Calculated properties

| Crystal | Case | Theory | Shortest distance from the central xenon atom to a ligand fluorine atom [Å] | Longest centre–ligand distance r_max(Xe–F) [Å] | Minimum bond angle θ(F–Xe–F) [degrees] | Maximum F–Xe–F valence angle [degrees] |
|---|---|---|---|---|---|---|
| gaseous XeF4⁻ | doublet, anion of: xenon tetrafluoride | ωB97X-D3(BJ) | 1.981 | 2.330 | 86 | 180 |